First-principles data

Within B3LYP-D4/C-PCM, the aqueous cleavage of the Si-O bond of Si(OH)3-OGe(OH)3 (a cluster model of SiGe's oxide) by HF with H3PO4 (3 further explicit waters, etchant at 1 mol/L, its parts already together, associative path) (remark: this method missed its lab check) is found to have a Gibbs energy rise at 25 °C (between the two points that set ωB97M-V's barrier) of 39.8 kJ/mol.

Si–Si bond cleavage in the silicon cluster model SiH3-SiH3 by HF in water (2 further explicit waters, etchant at 1 mol/L, associative path) was studied in B3LYP-D4/C-PCM (remark: this method missed its lab check), where its Gibbs energy rise at 25 °C (between the two points that set ωB97M-V's barrier) equals 138.5 kJ/mol.

HF-mediated Ge–O bond scission in the SiGe model cluster GeH(SiH3)2-OH in water (3 further explicit waters, etchant at 1 mol/L, associative path) was studied in B3LYP-D4/C-PCM (remark: this method missed its lab check), where its Gibbs energy rise at 25 °C (between the two points that set ωB97M-V's barrier) equals 60.5 kJ/mol.

the OH⁻-mediated scission of the Si–O bond of the SiO2 cluster model Si(OSiH3)2(OH)-OH in water (3 further explicit waters, etchant at 1 mol/L, associative path) was studied in B3LYP-D4/C-PCM (remark: this method missed its lab check), where its Gibbs energy rise at 25 °C (between the two points that set ωB97M-V's barrier) equals 72.4 kJ/mol.

Within B3LYP-D4/C-PCM, aq. H2SO5 oxidation of SiH3-GeH3 (Si-Ge bond, SiGe cluster model) (3 further explicit waters, etchant at 1 mol/L, its parts already together, one-step oxidation) (remark: this method missed its lab check; ωB97M-V's barriers for Ge and SiGe are far above those from measured etch rates) is found to have a Gibbs energy rise at 25 °C (between the two points that set ωB97M-V's barrier) of 120.1 kJ/mol.

the aqueous cleavage of the Si-H bond of Si(OH)3-H by HF2⁻ with NH4⁺ (3 further explicit waters, etchant at 1 mol/L, its parts already together, associative path) was studied in B3LYP-D4/C-PCM (remark: this method missed its lab check), where its Gibbs energy rise at 25 °C (between the two points that set ωB97M-V's barrier) equals 73.5 kJ/mol.

the aqueous oxidation of the Si-Si bond of Si(OH)3-SiH2BH3⁻ (a cluster model of boron-doped silicon) by peracetic acid (3 further explicit waters, etchant at 1 mol/L, multistep oxidation) was studied in B3LYP-D4/C-PCM (remark: this method missed its lab check), where its Gibbs energy rise at 25 °C (between the two points that set ωB97M-V's barrier) equals 85.7 kJ/mol.

Within B3LYP-D4/C-PCM, the aqueous cleavage of the Si-O bond of Si(OH)F2-OSiH3 (a cluster model of SiO2) by water (2 further explicit waters, in pure water, associative path) (remark: this method missed its lab check) is found to have a Gibbs energy rise at 25 °C (between the two points that set ωB97M-V's barrier) of 57.7 kJ/mol.

Within B3LYP-D4/C-PCM, the aqueous cleavage of the Ge-Ge bond of GeH3-GeH3 (a cluster model of germanium) by HF2⁻ with NH4⁺ (3 further explicit waters, etchant at 1 mol/L, its parts already together, direct path with no adduct) (remark: this method missed its lab check; ωB97M-V's barriers for Ge and SiGe are far above those from measured etch rates) is found to have a Gibbs energy rise at 25 °C (between the two points that set ωB97M-V's barrier) of 156.3 kJ/mol.

Within B3LYP-D4/C-PCM, the ring opening of Si(OH)2O(SiH2O) (a cluster model for strained SiO2) by H3PO4 in water at the Si–O bond of Si(OH)2-O (3 further explicit waters, etchant at 1 mol/L, associative path) (remark: this method missed its lab check) is found to have a Gibbs energy rise at 25 °C (between the two points that set ωB97M-V's barrier) of 18.3 kJ/mol.

Within B3LYP-D4/C-PCM, the aqueous cleavage of the Si-Si bond of Si(OH)3-SiH2BH3⁻ (a cluster model of boron-doped silicon) by water (3 further explicit waters, in pure water, associative path) (remark: this method missed its lab check) is found to have a Gibbs energy rise at 25 °C (between the two points that set ωB97M-V's barrier) of 170.2 kJ/mol.

Within B3LYP-D4/C-PCM, OH⁻ attack on a Ge(OH)F2-SiH3 cluster representing SiGe with Ge–Si bond rupture in aqueous medium (3 further explicit waters, etchant at 1 mol/L, associative path) (remark: this method missed its lab check; ωB97M-V's barriers for Ge and SiGe are far above those from measured etch rates) is found to have a Gibbs energy rise at 25 °C (between the two points that set ωB97M-V's barrier) of 168.6 kJ/mol.

Within B3LYP-D4/C-PCM, aqueous cleavage of the Hf-O bond in Hf(OH)3-OTi(OH)3 (cluster model of doped or mixed HfO2) by H2O2 with its O-O bond intact (3 further explicit waters, etchant at 1 mol/L, a path on which the metal first binds the new group) (remark: this method missed its lab check; the metal has fewer neighbors than in many solids, so may react far more easily than its film; the metal may hold too few waters; ωB97M-V's barriers on metals are below measured ones; forms with a further bridge, which can be much lower, were left out) is found to have a Gibbs energy rise at 25 °C (between the two points that set ωB97M-V's barrier) of 47.2 kJ/mol.

Within B3LYP-D4/C-PCM, aqueous acid attack by H3O⁺ on cluster-modeled SiGe (Ge(OH)3-SiH3) with hydrolytic Ge-Si bond rupture (3 further explicit waters, etchant at 1 mol/L, dissociative path) (remark: this method missed its lab check; probably too high, as the hydronium must stay beside the bond; ωB97M-V's barriers for Ge and SiGe are far above those from measured etch rates) is found to have a Gibbs energy rise at 25 °C (between the two points that set ωB97M-V's barrier) of 228.0 kJ/mol.

Within B3LYP-D4/C-PCM, Ge–Ge bond cleavage by water in the Ge cluster model Ge(GeH3)(OH)2-GeH3 in the aqueous phase (2 further explicit waters, in pure water, direct path with no adduct) (remark: this method missed its lab check; ωB97M-V's barriers for Ge and SiGe are far above those from measured etch rates) is found to have a Gibbs energy rise at 25 °C (between the two points that set ωB97M-V's barrier) of 156.3 kJ/mol.

NH2O⁻ attack on a GeH(SiH3)2-SiH3 cluster representing SiGe with Ge–Si bond rupture in aqueous medium (3 further explicit waters, etchant at 1 mol/L, direct path with no adduct) was studied in B3LYP-D4/C-PCM (remark: this method missed its lab check; ωB97M-V's barriers for Ge and SiGe are far above those from measured etch rates), where its Gibbs energy rise at 25 °C (between the two points that set ωB97M-V's barrier) equals 142.7 kJ/mol.